First-principles data

Within PBEsol, N diffusion along the Σ11 (113)[1-10] symmetric tilt grain boundary in fcc Au (remark: the same calculation in r2SCAN missed its lab check) is found to have a sum of migration energy along [1-10] and any defect formation energy of 0.74 eV, a sum of migration energy along [33-2] and any defect formation energy of 0.86 eV, an activation energy difference relative to bulk diffusion, along the easiest direction of 0.01 eV and a segregation-corrected activation energy difference, Q_gb + E_seg − Q_bulk (easiest direction) of -0.49 eV.

A Si_La-O_i pair in hexagonal lanthanum oxide [P-3m1] (charge 0, spin 1/2, about C1 symmetry, nucleus: La with 7 O at 2.35 to 2.74 Å, 2.64 Å from the atom with the most spin, mean of 2 alike) was studied in HSE06 (remark: this charge is never the stable one), where its Voronoi spin population of the atom equals -0.003 electrons and its d-orbital spin population in the atom's PAW sphere equals -0.002 electrons.